{"formula": "IrPtGe2(100)", "sg": "Pmn2_1", "case": "7.4 Å film", "xc": "rev-vdW-DF2", "work function [eV]": 4.89}
{"formula": "MnP-type NiSi", "sg": "Pnma", "case": "(001) surface, 11.2 Å film", "xc": "WC", "work function [eV]": 4.32, "lab value": "NiSi (Pnma): work function = 4.82 eV"}
{"formula": "manganese antimonide", "case": "(11-20)-oriented film, about 8 Å thick", "xc": "DFT (r2SCAN)", "work function [eV]": 4.42}
{"formula": "CoPtGeSi(010)", "sg": "Pmc2_1", "case": "12.1 Å film", "xc": "DFT (PBEsol)", "work function [eV]": 4.71}
{"formula": "L12 ScAl3", "sg": "Pm-3m", "case": "(111) surface, 11.8 Å film", "xc": "DFT (PBEsol)", "work function [eV]": 4.34}
{"formula": "Ag2CuSn", "sg": "Pmn21", "case": "(100) surface, 9.2 Å film", "xc": "DFT (LDA)", "work function [eV]": 4.86}
{"formula": "ordered Sb2Se0.5Te2.5(010)", "sg": "Cm", "case": "6.3 Å film", "xc": "DFT (PBE)", "work function [eV]": 4.34}
{"formula": "NbH", "sg": "I4/mmm", "case": "(001) surface, 9.8 Å film", "xc": "DFT (PBE)", "work function [eV]": 3.76}
{"formula": "HfSnSe2Te2", "sg": "P2/m", "case": "two-dimensional crystal, 1 layer", "xc": "rVV10", "work function [eV]": 5.63}
{"formula": "WMo2Si6", "sg": "C222", "case": "(001) surface, 19.7 Å film", "xc": "DFT (PBE)", "work function [eV]": 4.19}
{"formula": "W2MoSi6", "sg": "C222", "case": "(001) surface, 19.9 Å film", "xc": "WC", "work function [eV]": 4.36}
{"formula": "TaMoGe2Si2", "case": "(100)-oriented film, about 8 Å thick (on the ordered crystal's own axes), with C for the outermost Ge", "xc": "SCAN", "work function [eV]": 4.64}
{"formula": "MoCrSi2(001)", "sg": "P2_1", "case": "9.4 Å film", "xc": "DFT (PBEsol)", "remark": "doubtful", "work function [eV]": 4.08}
{"formula": "WMo2(001)", "sg": "Fmmm", "case": "13.3 Å film", "xc": "optB86b-vdW", "work function [eV]": 4.72}
{"formula": "Hf3Si2(100)", "sg": "P4/mbm", "case": "14.0 Å film", "xc": "r2SCAN+rVV10", "work function [eV]": 3.95}
{"formula": "Ni2GeSi", "sg": "Pmc21", "case": "(010) surface, 11.5 Å film", "xc": "DFT (PBE)", "work function [eV]": 4.37}
{"formula": "LiZn", "case": "(111)-oriented film, about 14 Å thick, with Cu for the outermost Li", "xc": "DFT (PBE)", "work function [eV]": 4.29}
{"formula": "HfZrN2", "sg": "P4/mmm", "case": "(110) surface, 11.4 Å film", "xc": "WC", "work function [eV]": 2.38}
{"formula": "NbB", "case": "(001) film, about 8 Å thick, with V for the outermost Nb", "xc": "DFT (PBE)", "work function [eV]": 4.06}
{"formula": "niobium arsenide(100)", "sg": "I4_1md", "case": "6.9 Å film", "xc": "hybrid DFT (HSE06)", "work function [eV]": 4.73}
{"formula": "Ta2PdSe6", "sg": "C2/m", "case": "sheet, 2 layers", "xc": "DFT (LDA)", "work function [eV]": 5.45}
{"formula": "hcp Re", "sg": "P63/mmc", "case": "(11-20) surface, 9.7 Å film", "xc": "r2SCAN+SOC", "work function [eV]": 4.50, "lab value": "work function = 5.08 eV (single crystal, (11-20) face, clean surface, field emission)"}
{"formula": "AuSn2(111)", "sg": "Fm-3m", "case": "7.7 Å film", "xc": "DFT (LDA)", "work function [eV]": 4.20}
{"formula": "copper", "case": "(110)-oriented film, about 9 Å thick, with Au for the outermost Cu", "xc": "optB88-vdW", "work function [eV]": 5.16}
{"formula": "CoNiAl2(110)", "sg": "P4/mmm", "case": "4.1 Å film", "xc": "DFT (PBE)", "work function [eV]": 4.75}
{"formula": "TaSi2", "case": "(0001) film, about 9 Å thick", "xc": "DFT (PBEsol)", "work function [eV]": 4.25}
{"formula": "Ge2BiSb3Te8", "sg": "Pm", "case": "two-dimensional crystal, 2 layers", "xc": "rev-vdW-DF2", "remark": "doubtful", "work function [eV]": 4.44}
{"formula": "MoReSe4", "sg": "Cm", "case": "two-dimensional crystal, 2 layers", "xc": "DFT (r2SCAN)", "work function [eV]": 4.31}
{"formula": "TiSi", "case": "(100) film, about 7 Å thick", "xc": "DFT (r2SCAN)", "work function [eV]": 3.88}
{"formula": "CoCuSi4(11-20)", "sg": "R-3m", "case": "7.8 Å film", "xc": "DFT (PBE)", "work function [eV]": 4.57}
{"formula": "Zr2Ni2In(100)", "sg": "P4/mbm", "case": "3.6 Å film", "xc": "DFT (PBE)", "work function [eV]": 3.64}
{"formula": "ZrTiC2", "sg": "R-3m", "case": "(11-20) surface, 6.4 Å film", "xc": "DFT (PBE)", "remark": "doubtful", "work function [eV]": 3.25}